Simulation summary

| Crystal | Symmetry | System | Functional | Length of the most stretched Ta–Al bond at 0% tensile strain [Å] | Length of the most stretched Ta–Al bond at 1% tensile strain [Å] | Length of the most stretched Ta–Al bond at 2.5% tensile strain [Å] | Length of the most stretched Ta–Al bond at 5% tensile strain [Å] | Length of the most stretched Ta–Al bond at 7.5% tensile strain [Å] | Length of the most stretched Ta–Al bond at 10% tensile strain [Å] |
|---|---|---|---|---|---|---|---|---|---|
| tetragonal Al3Ta | I4/mmm, no. 139 | D022, uniaxial [001] tension under a fixed hydrostatic pressure of 8 GPa, all other stress components relaxed, stress and strain taken as increments from the hydrostatic state | r2SCAN meta-GGA | 2.812 | 2.826 | 2.846 | 2.882 | 2.918 | 2.956 |